Calculated properties

r2SCAN predicts that Al₂Mg₃N₄ (C2/c, no. 15) (under uniaxial strain of +2.4% in the [100] direction) has a longest Mg bond length in the first coordination shell of 2.720 Å.